| formula | symmetry | case | functional | remark | zero-field splitting D (spin-spin part only) [MHz] | size of the zero-field splitting E (spin-spin part only) [MHz] |
|---|---|---|---|---|---|---|
| wurtzite AlN | P63mc | C on N's site next to Mg on Al's site, charge 0, spin 1, about Cs symmetry | DD-PBE0 on HSE06 geometries | such values missed their lab check; the ground state is unsure; not corrected for spin contamination; values under 150 MHz may be the supercell's | 16900 | 110 |